Calculated properties

MnMoAs2Cl2 [Cm], +0.8% biaxial strain in the (001) plane | rev-vdW-DF2 | lattice constant a 11.74 Å | lattice constant b 3.321 Å | lattice constant c 5.957 Å | density 5.312 g/cm³ | mean distance to the nearest neighbour 2.449 Å | shortest distance from As to its first shell of neighbours 2.389 Å
Ba2CaNb3O9 [No. 65] | PBEsol | lattice constant a 5.729 Å | lattice constant b 17.12 Å | lattice constant c 4.040 Å | density 6.181 g/cm³ | mean distance to the nearest neighbour 2.180 Å | shortest distance from Ba to its first shell of neighbours 2.849 Å